[HSE06] In6Sn (R-3) (remark: doubtful): density of states within about 0.4 eV of the Fermi energy = 0.467 states/eV per atom
[HSE06] RhSn2, (101) film, about 11 Å thick: density of states within about 0.2 eV of the Fermi energy = 0.449 states/eV per atom
[PET-OMat-S+D3(BJ) (machine-learned potential)] BeOsSi (I4mm), (110) surface, 10.5 Å film: surface energy = 2.70 J/m²
[r2SCAN+D3(BJ)-ATM] In4Ga3P3As4 (Cm), Ti substitutional on In (next to 3 As and 1 P), 1-in-12 replacement (remark: doubtful: the moment doesn't fit the electron count, so bands are partly filled on this k-mesh): M_tot per cell = 0.778 Bohr magnetons, maximum local spin moment = 0.611 Bohr magnetons
[HSE06] NaAlSe2 (C2/c), (010) surface, 13.2 Å film: calculated direct band gap = 3.751 eV
[r2SCAN+D3(BJ)-ATM] sodium tetrathiotantalate (I-42m), Cd substitutional on Na (site 1 of 2), 1-in-15 replacement: calculated largest gap near EF = 2.451 eV, calculated energy gap between occupied and unoccupied states = 0.134 eV
[SCAN] Mo3Al2C (P4132), Si substituting for Al, 1 in 8 (remark: doubtful: it includes the strain energy of another functional's geometry): energy of substitution = 0.24 eV
[HSE12s] gallium antimonide(11-20) slab (R-3m), thickness t = 8.7 Å: calculated energy band gap = 0.79 eV [measured: bulk GaSb (zincblende, F-43m): band gap 0.73 eV (300 K)]
[HSEsol+SOC] NaBGeO4 (I-4), (100) surface, 9.6 Å film: calculated direct band gap = 3.738 eV
[HSE06+D3(BJ)] WTiMo2Se8 (Cm), Sb substitutional on Se (site 4 of 8), 1-in-16 replacement: density of states within about 0.4 eV of the Fermi energy = 0.197 states/eV per atom
[rev-vdW-DF2] PtPd14Bi (Amm2), neutral Pd-site vacancy (site 6 of 7), periodic cell with 32 atoms: density of states within about 0.4 eV of the Fermi energy = 1.508 states/eV per atom
[r2SCAN] Nb3S4 (P6_3/m), P substitutional on S (6-fold site), 1-in-16 replacement: energy of substitution = 0.65 eV